First-principles data

Al2ZrN3 (space group P3m1) was studied in r2SCAN meta-GGA, where its atomic volume equals 11.0 A^3/atom.
Within r2SCAN meta-GGA, Ca2PdZrO6 (space group P21/m) is found to have an atomic volume of 12.2 A^3/atom.